The reaction O-H* + MoO2(acac)2 → O-MoO2(acac)* + Hacac (MoO2(acac)2 = bis(acetylacetonato)dioxomolybdenum) at a full inhibitor layer of (dimethylamino)trimethylsilane (bound by SiMe3(NMe2) + H* → SiC3H9* + C2H7N; 2.7 per nm²), less one molecule per cell, on amorphous Al2O3 with 7.2 OH/nm² (A = 1.11 nm², P = 10 Pa) was studied in transition-state theory on HSE06-D3(BJ)//r²SCAN+rVV10 (remark: not checked against measurements; crowded by its periodic images; one patch of a glass that a learned potential made; the slab has a lower form; with estimated vibrations), where its k_B T² d ln k/dT for the reaction from the adsorbed state at 250 °C equals 1.02 eV and its common logarithm of the forward reaction rate coefficient (per second, from the adsorbed state) at 250 °C equals 3.3.
The reaction O-H* + RuO4 → O-RuO3(OH)* on GaN(0001) with 0.75 ML OH + 0.25 ML H2O on the surface Ga atoms (A = 1.05 nm², P = 10 Pa) was studied in transition-state theory on optB88-vdW//r²SCAN+rVV10 (remark: r2SCAN+rVV10 missed its lab check on sticking probabilities; a higher saddle may lie on the way; a lower path may exist; other bonds change too; the polar slab has an unscreened field; the slab has a lower form), where its k_B T² d ln k/dT for the reaction from the adsorbed state at 250 °C equals 0.88 eV, its common logarithm of the forward reaction rate coefficient (per second, from the adsorbed state) at 250 °C equals 2.3, its log10(k_−1/s⁻¹) for the reverse step at 250 °C equals 10.9 and its log10 of the forward rate per site in s⁻¹ at 250 °C, ignoring the reverse reaction equals -5.7.
Within transition-state theory on rev-vdW-DF2//r²SCAN+rVV10, the reaction C8H18O3P* + H2 → OctPO3H2 + H* at a full inhibitor layer of octylphosphonic acid (bound by OctPO3H2 → PC8H18O3* + ½ H2; 5.0 per nm²) on pristine (100) surface of TiN (A = 1.78 nm², P = 10 Pa) (remark: r2SCAN+rVV10 missed its lab check on layers' densities and losses; the saddle may be that of another motion) is found to have a k_B T² d ln k/dT for the reaction from the adsorbed state at 250 °C of 1.62 eV, a common logarithm of the forward reaction rate coefficient (per second, from the adsorbed state) at 250 °C of -3.2, a log10(k_−1/s⁻¹) for the reverse step at 250 °C of 10.5 and a log10 of the reaction probability per impingement at T = 250 °C of -32.6.
Within transition-state theory on rev-vdW-DF2//r²SCAN+rVV10, the reaction N-H* + Ir(MeCp)(chd) → N-Ir(chd)* + MeCpH (Ir(MeCp)(chd) = (1,3-cyclohexadiene)(methylcyclopentadienyl)iridium) on amorphous Si3N4 with 4.3×10¹⁴ cm⁻² NH2 and 4.3×10¹⁴ cm⁻² NH (A = 1.16 nm², P = 10 Pa) (remark: this method missed its lab check on sticking probabilities; a higher saddle may lie on the way; its edge-sharing tetrahedra may be unusually reactive; one patch of a glass that a learned potential made; the slab has a lower form) is found to have a k_B T² d ln k/dT for the reaction from the adsorbed state at 250 °C of 1.63 eV, a common logarithm of the forward reaction rate coefficient (per second, from the adsorbed state) at 250 °C of -3.7 and a log10 of the reaction probability per impingement at T = 250 °C of -15.0.
Within transition-state theory on ωB97M-V//r²SCAN+rVV10, the reaction O-H* + Si(nBu)(OH)3 → O-Si(nBu)(OH)2* + H2O (Si(nBu)(OH)3 = butyltrihydroxysilane) on amorphous SiO2 with 4.1 OH/nm² (A = 1.45 nm², P = 10 Pa) (remark: r2SCAN+rVV10 missed its lab check on sticking probabilities; one patch of a glass that a learned potential made; the slab has a lower form; with estimated vibrations) is found to have a k_B T² d ln k/dT for the reaction from the adsorbed state at 250 °C of 1.23 eV, a log10(k_−1/s⁻¹) for the reverse step at 250 °C of -2.7 and a log10 of the reaction probability per impingement at T = 250 °C of -7.7.
The reaction O-H* + HfCl4 → O-HfCl3* + HCl at a full inhibitor layer of butanethiol (bound by BuSH + OH* → C4H9S* + H2O; 5.8 per nm²), less one molecule per cell, on OH-terminated hexagonal La2O3(0001) at a coverage of 10.0 OH nm⁻² (A = 1.20 nm², P = 10 Pa) was studied in transition-state theory on r²SCAN+rVV10 (remark: not checked against measurements; from a constrained structure, not a true saddle; the slab has a lower form; the surface has many forms, and lower ones may exist; the true top may be higher; with estimated vibrations), where its k_B T² d ln k/dT for the reaction from the adsorbed state at 250 °C equals 0.47 eV, its log10 of the prefactor of the reaction from the adsorbed state in s⁻¹ at 250 °C equals 12.2, its common logarithm of the forward reaction rate coefficient (per second, from the adsorbed state) at 250 °C equals 7.7 and its log10 of the reaction probability per impingement at T = 250 °C equals -4.5.
The reaction Mo(PhEt)2 → Mo(PhEt)* + PhEt (Mo(PhEt)2 = bis(ethylbenzene)molybdenum) on H-terminated 4H-SiC(0001) (one H per surface Si atom) (A = 0.98 nm², P = 10 Pa) was studied in transition-state theory on rev-vdW-DF2//r²SCAN+rVV10 (remark: this method missed its lab check on sticking probabilities; a lower path may exist; crowded by its periodic images; on the hexagonally stacked one of this polytype's two terraces), where its k_B T² d ln k/dT for the reaction from the adsorbed state at 250 °C equals 2.23 eV and its common logarithm of the forward reaction rate coefficient (per second, from the adsorbed state) at 250 °C equals -8.4.
The reaction MoCl5 → MoCl4* + Cl* at a full inhibitor layer of acetylacetone (enol) (bound by Hacac + OH* → C5H7O2* + H2O; 2.5 per nm²), less one molecule per cell, on disordered RuO2/Ru(0001) with 3.8 OH nm⁻², a stand-in for ruthenium's native oxide (A = 1.57 nm², P = 10 Pa) was studied in transition-state theory on optB88-vdW//r²SCAN+rVV10 (remark: not checked against measurements; its electronic state is in doubt; one patch of a glass that a learned potential made; with estimated vibrations), where its k_B T² d ln k/dT for the reaction from the adsorbed state at 400 °C equals 0.81 eV, its common logarithm of the forward reaction rate coefficient (per second, from the adsorbed state) at 400 °C equals 7.1 and its log10 of the forward rate per site in s⁻¹ at 400 °C, ignoring the reverse reaction equals 4.1.
The reaction MoCl5 → MoCl4* + Cl* at a full inhibitor layer of pyridine (bound by pyridine → C5H4N* + ½ H2; 5.2 per nm²) on bare cubic TaN(100), distorted (1.54 nm² cell, gas at 10 Pa) was studied in transition-state theory on rev-vdW-DF2//r²SCAN+rVV10 (remark: not checked against measurements; each molecule is taken to wait as the bound ion; from a constrained structure, not a true saddle; its electronic state is in doubt; the adsorbed precursor is ionized, so this holds only at about one per cell; the ideal slab's distortion is peculiar to this cell; the reference layer relaxed to a lower form; with estimated vibrations), where its k_B T² d ln k/dT for the reaction from the adsorbed state at 400 °C equals 1.25 eV, its common logarithm of the forward reaction rate coefficient (per second, from the adsorbed state) at 400 °C equals 1.0 and its log10 of the forward rate per site in s⁻¹ at 400 °C, ignoring the reverse reaction equals 1.0.
Within transition-state theory on optB88-vdW//r²SCAN+rVV10, the reaction MoCl5 → MoCl4* + Cl* at a full inhibitor layer of pinacolborane (bound by HBpin → BC6H12O2* + ½ H2; 2.6 per nm²) on clean Mo(110) surface (A = 1.54 nm², P = 10 Pa) (remark: not checked against measurements; each molecule is taken to wait as the bound ion; from a constrained structure, not a true saddle; the adsorbed precursor is ionized, so this holds only at about one per cell; the top may be a constrained point on the way into the layer; with estimated vibrations) is found to have a k_B T² d ln k/dT for the reaction from the adsorbed state at 400 °C of 1.96 eV and a common logarithm of the forward reaction rate coefficient (per second, from the adsorbed state) at 400 °C of -2.3.
The reaction O-H* + Ru(tmm)(CO)3 → O-Ru(CO)3(tmm·H)* (Ru(tmm)(CO)3 = tricarbonyl(trimethylenemethane)ruthenium) at a full inhibitor layer of (dimethylamino)trimethylsilane (bound by SiMe3(NMe2) + H* → SiC3H9* + C2H7N; 2.3 per nm²) on hydroxylated rutile SnO2(110) with terminal and bridging OH at 4.7 and 4.7 per nm² respectively (A = 1.29 nm², P = 10 Pa) was studied in transition-state theory on optB88-vdW//r²SCAN+rVV10 (remark: not checked against measurements; from a constrained structure, not a true saddle; other bonds change too; sensitive to the slab's thickness; with estimated vibrations), where its k_B T² d ln k/dT for the reaction from the adsorbed state at 250 °C equals 3.45 eV, its common logarithm of the forward reaction rate coefficient (per second, from the adsorbed state) at 250 °C equals -20.4 and its log10 of the reaction probability per impingement at T = 250 °C equals -34.1.
The reaction Ru(dmbd)(CO)3 → Ru(dmbd)(CO)2* + CO (Ru(dmbd)(CO)3 = tricarbonyl(2,3-dimethylbutadiene)ruthenium) on Si0.5Ge0.5(100)-(2×1), with one H on each dimer atom (1.22 nm² cell, gas at 10 Pa) was studied in transition-state theory on HSE06-D3(BJ)//r²SCAN+rVV10 (remark: r2SCAN+rVV10 missed its lab check on sticking probabilities; one random arrangement of the alloy; with estimated vibrations), where its k_B T² d ln k/dT for the reaction from the adsorbed state at 250 °C equals 1.64 eV, its common logarithm of the forward reaction rate coefficient (per second, from the adsorbed state) at 250 °C equals -2.0, its log10(k_−1/s⁻¹) for the reverse step at 250 °C equals 3.9 and its log10 of the reaction probability per impingement at T = 250 °C equals -14.1.
The reaction Ru(EtCp)2 → C14H17Ru* + H* (by C-H scission, and then H2O leaves to the gas; Ru(EtCp)2 = bis(ethylcyclopentadienyl)ruthenium) at a full inhibitor layer of 3-hexyne (bound by hexyne + H* → C6H11*; 2.8 per nm²), less one molecule per cell, on wurtzite CoO(0001) with 5.7 bridging OH per nm² (a model of native cobalt oxide) (A = 1.40 nm², P = 10 Pa) was studied in transition-state theory on HSE06-D3(BJ)//r²SCAN+rVV10 (remark: not checked against measurements; with estimated vibrations), where its k_B T² d ln k/dT for the reaction from the adsorbed state at 250 °C equals 1.38 eV, its common logarithm of the forward reaction rate coefficient (per second, from the adsorbed state) at 250 °C equals -1.2, its log10(k_−1/s⁻¹) for the reverse step at 250 °C equals 10.3, its E_a for desorption of the gaseous product (Arrhenius, 250 °C) equals 0.85 eV, its log10 k in s⁻¹ for the product desorption step at 250 °C equals 9.0 and its log10 of the reaction probability per impingement at T = 250 °C equals -13.0.
Within transition-state theory on optB88-vdW//r²SCAN+rVV10, the reaction C5H4N* + H2 → pyridine + H* at a full inhibitor layer of pyridine (bound by pyridine → C5H4N* + ½ H2; 4.2 per nm²) on bare Pt(111) (1.67 nm² cell, gas at 10 Pa) (remark: r2SCAN+rVV10 missed its lab check on layers' densities and losses) is found to have a k_B T² d ln k/dT for the reaction from the adsorbed state at 250 °C of 0.54 eV, a common logarithm of the forward reaction rate coefficient (per second, from the adsorbed state) at 250 °C of 5.7, a log10(k_−1/s⁻¹) for the reverse step at 250 °C of 6.1, an E_a for desorption of the gaseous product (Arrhenius, 250 °C) of 0.93 eV, a log10 k in s⁻¹ for the product desorption step at 250 °C of 8.2 and a log10 of the reaction probability per impingement at T = 250 °C of -7.2.
The reaction HfCl4 → HfCl3* + Cl* at a full inhibitor layer of butyltrihydroxysilane (bound by Si(nBu)(OH)3 → SiC4H11O3* + ½ H2; 5.1 per nm²) on clean Ru(0001) surface (A = 1.57 nm², P = 10 Pa) was studied in transition-state theory on rev-vdW-DF2//r²SCAN+rVV10 (remark: not checked against measurements; from a constrained structure, not a true saddle; the inhibitors move aside, over an unknown barrier; the top may be a constrained point on the way into the layer; the top of the way in, as none of the reaction's own was located; with estimated vibrations), where its k_B T² d ln k/dT for the reaction from the adsorbed state at 250 °C equals 0.71 eV, its common logarithm of the forward reaction rate coefficient (per second, from the adsorbed state) at 250 °C equals 5.6, its log10(k_−1/s⁻¹) for the reverse step at 250 °C equals 7.3 and its log10 of the forward rate per site in s⁻¹ at 250 °C, ignoring the reverse reaction equals -4.8.
The reaction Mo(PhEt)2 → Mo(PhEt)* + PhEt (Mo(PhEt)2 = bis(ethylbenzene)molybdenum) on amorphous WO3 with 4.1 OH/nm² (model of the native oxide on W) (A = 1.46 nm², P = 10 Pa) was studied in transition-state theory on r²SCAN+rVV10 (remark: this method missed its lab check on sticking probabilities; a lower path may exist; an electron probably moves on adsorption; an upper limit; from a constrained structure, not a true saddle; its electronic state is in doubt; one patch of a glass that a learned potential made; the adsorbed molecule is an ion; with estimated vibrations), where its k_B T² d ln k/dT for the reaction from the adsorbed state at 250 °C equals 1.12 eV, its log10 of the prefactor of the reaction from the adsorbed state in s⁻¹ at 250 °C equals 11.1 and its common logarithm of the forward reaction rate coefficient (per second, from the adsorbed state) at 250 °C equals 0.3.
Within transition-state theory on optB88-vdW//r²SCAN+rVV10, the reaction Ru(EtCp)2 → C14H17Ru* + H* (by C-H scission; Ru(EtCp)2 = bis(ethylcyclopentadienyl)ruthenium) at a full inhibitor layer of (dimethylamino)trimethylsilane (bound by SiMe3(NMe2) → SiC5H14N* + ½ H2; 2.0 per nm²), less one molecule per cell, on clean Cu(100) surface (A = 1.01 nm², P = 10 Pa) (remark: not checked against measurements; crowded by its periodic images; with estimated vibrations) is found to have a k_B T² d ln k/dT for the reaction from the adsorbed state at 250 °C of 1.07 eV and a common logarithm of the forward reaction rate coefficient (per second, from the adsorbed state) at 250 °C of 3.3.
Within transition-state theory on optB88-vdW//r²SCAN+rVV10, the reaction O-H* + InCp → O-In* + CpH (InCp = (cyclopentadienyl)indium) at a full inhibitor layer of (dimethylamino)trimethylsilane (bound by SiMe3(NMe2) + H* → SiC3H9* + C2H7N; 2.5 per nm²) on amorphous HfO2 with 6.7 OH/nm² (A = 1.19 nm², P = 10 Pa) (remark: not checked against measurements; one patch of a glass that a learned potential made; with estimated vibrations) is found to have a k_B T² d ln k/dT for the reaction from the adsorbed state at 250 °C of 1.00 eV, a common logarithm of the forward reaction rate coefficient (per second, from the adsorbed state) at 250 °C of 2.9, a log10(k_−1/s⁻¹) for the reverse step at 250 °C of 4.7, an E_a for desorption of the gaseous product (Arrhenius, 250 °C) of 0.48 eV, a log10 k in s⁻¹ for the product desorption step at 250 °C of 11.4 and a log10 of the reaction probability per impingement at T = 250 °C of -6.5.
Within transition-state theory on optB88-vdW//r²SCAN+rVV10, the reaction C8H18O3P* + H2 → OctPO3H2 + H* at a full inhibitor layer of octylphosphonic acid (bound by OctPO3H2 → PC8H18O3* + ½ H2; 5.4 per nm²) on clean W(110) surface (A = 1.48 nm², P = 10 Pa) (remark: r2SCAN+rVV10 missed its lab check on layers' densities and losses) is found to have a k_B T² d ln k/dT for the reaction from the adsorbed state at 250 °C of 0.97 eV, a common logarithm of the forward reaction rate coefficient (per second, from the adsorbed state) at 250 °C of 3.5, a log10(k_−1/s⁻¹) for the reverse step at 250 °C of 12.9, an E_a for desorption of the gaseous product (Arrhenius, 250 °C) of 2.18 eV, a log10 k in s⁻¹ for the product desorption step at 250 °C of 3.0 and a log10 of the reaction probability per impingement at T = 250 °C of -22.7.
The reaction O-H* + Mo(cht)(CO)3 → O-Mo(CO)3(cht·H)* (Mo(cht)(CO)3 = tricarbonyl(cycloheptatriene)molybdenum) on hydroxylated monoclinic ZrO2(-111), with 4.5 bridging OH per nm² (1.33 nm² cell, gas at 10 Pa) was studied in transition-state theory on rev-vdW-DF2//r²SCAN+rVV10 (remark: this method missed its lab check on sticking probabilities; a lower, reacted state exists; includes a rearrangement of the surface), where its k_B T² d ln k/dT for the reaction from the adsorbed state at 250 °C equals 0.54 eV, its common logarithm of the forward reaction rate coefficient (per second, from the adsorbed state) at 250 °C equals 7.0 and its log10 of the forward rate per site in s⁻¹ at 250 °C, ignoring the reverse reaction equals -0.2.
The reaction O-[C3H9Si]* + TiCl4 → O-TiCl3* + [C3H9Si]Cl at a full inhibitor layer of (dimethylamino)trimethylsilane (bound by SiMe3(NMe2) + H* → SiC3H9* + C2H7N; 3.4 per nm²) on amorphous TiO2 with 4.1 OH/nm² (A = 1.46 nm², P = 10 Pa) was studied in transition-state theory on r²SCAN+rVV10 (remark: not checked against measurements; one patch of a glass that a learned potential made; with estimated vibrations), where its k_B T² d ln k/dT for the reaction from the adsorbed state at 250 °C equals 1.51 eV, its log10 of the prefactor of the reaction from the adsorbed state in s⁻¹ at 250 °C equals 13.1, its common logarithm of the forward reaction rate coefficient (per second, from the adsorbed state) at 250 °C equals -1.5, its log10(k_−1/s⁻¹) for the reverse step at 250 °C equals 1.0 and its log10 of the reaction probability per impingement at T = 250 °C equals -9.3.
The reaction O-H* + Ru(tmm)(CO)3 → O-Ru(CO)3(tmm·H)* (Ru(tmm)(CO)3 = tricarbonyl(trimethylenemethane)ruthenium) on dimerized Si(100)-(2×1) slab bearing one OH per dimer along one side of the row and one H per dimer along the other (A = 1.18 nm², P = 10 Pa) was studied in transition-state theory on ωB97M-V//r²SCAN+rVV10 (remark: r2SCAN+rVV10 missed its lab check on sticking probabilities), where its k_B T² d ln k/dT for the reaction from the adsorbed state at 250 °C equals 1.23 eV, its common logarithm of the forward reaction rate coefficient (per second, from the adsorbed state) at 250 °C equals 0.4, its log10(k_−1/s⁻¹) for the reverse step at 250 °C equals 0.9 and its log10 of the forward rate per site in s⁻¹ at 250 °C, ignoring the reverse reaction equals -8.0.
Within transition-state theory on r²SCAN+rVV10, the reaction O-H* + Hf(NMe2)4 → O-Hf(NMe2)3* + HNMe2 (Hf(NMe2)4 = tetrakis(dimethylamido)hafnium) at a full inhibitor layer of bis(dimethylamino)dimethylsilane (bound by SiMe2(NMe2)2 + H* → SiC4H12N* + C2H7N; 2.0 per nm²), less one molecule per cell, on amorphous MoO3 with 4.1 OH per nm² (a model of molybdenum's native oxide) (1.46 nm² cell, gas at 10 Pa) (remark: not checked against measurements; from a constrained structure, not a true saddle; its electronic state is in doubt; one patch of a glass that a learned potential made; with estimated vibrations) is found to have a k_B T² d ln k/dT for the reaction from the adsorbed state at 250 °C of 0.32 eV, a log10 of the prefactor of the reaction from the adsorbed state in s⁻¹ at 250 °C of 13.6, a common logarithm of the forward reaction rate coefficient (per second, from the adsorbed state) at 250 °C of 10.5, a log10(k_−1/s⁻¹) for the reverse step at 250 °C of 1.2 and a log10 of the reaction probability per impingement at T = 250 °C of 0.0.
Within transition-state theory on ωB97M-V//r²SCAN+rVV10, the reaction Ge-H* + Hf(NMe2)4 → Ge-Hf(NMe2)3* + HNMe2 (Hf(NMe2)4 = tetrakis(dimethylamido)hafnium) on Ge(100)-(2×1):H with one H per dimer atom (A = 1.28 nm², P = 10 Pa) (remark: r2SCAN+rVV10 missed its lab check on sticking probabilities) is found to have a k_B T² d ln k/dT for the reaction from the adsorbed state at 250 °C of 0.54 eV, a common logarithm of the forward reaction rate coefficient (per second, from the adsorbed state) at 250 °C of 7.4, a log10(k_−1/s⁻¹) for the reverse step at 250 °C of 8.8 and a log10 of the reaction probability per impingement at T = 250 °C of -4.7.